Ta self-diffusion along the Σ7 (321)[-111] symmetric tilt grain boundary in bcc Ta by r²SCAN (remark: this method missed its lab check; metastable, as the host can rebuild around the defect) → self-interstitial formation energy in Ta 1.55 eV